Computed values

r2SCAN run on MnSe (space group P-3m1), -1% biaxial strain in the (0001) plane finished: largest on-site spin moment = 4.160 μ_B
vdW-DF2 run on Cr5InS8 (space group C2/m) finished: largest on-site spin moment = 2.816 μ_B
HSE06 run on Al5Co2NiPt2 (space group Amm2), +2.4% [010] uniaxial strain (remark: doubtful) finished: largest on-site spin moment = 1.326 μ_B
PBEsol+SOC run on BaNiO8Se2 (space group R-3) finished: largest on-site spin moment = 1.576 μ_B, maximum magnitude of the site-projected orbital moment = 0.150 μ_B
PBEsol run on Co2CrGaO6 (space group R3), (0001)-plane biaxial strain: -0.8% finished: largest on-site spin moment = 2.518 μ_B, median optical transition energy = 1.306 eV, strain energy per atom = 1.508 meV/atom, average in-plane stress (tensile positive) = -3.129 GPa
r2SCAN run on Ba2FeO6Ru (space group Fm-3m), uniaxial ε_[111] = +1.5%, ε⊥ = 0 finished: largest on-site spin moment = 4.037 μ_B, strain energy per atom = 2.334 meV/atom, uniaxial stress (+ tensile, − compressive) = 4.311 GPa
HSE06 run on HgMn3S2Te2 (space group Cm), cell parameters taken from HgZn3S2Te2 finished: largest on-site spin moment = 4.519 μ_B
PBEsol+U run on Cu2NiO2 (space group C2/c), +−+− spin arrangement finished: largest on-site spin moment = 1.614 μ_B, ΔE with respect to the FM-start solution = 12.34 meV per Ni atom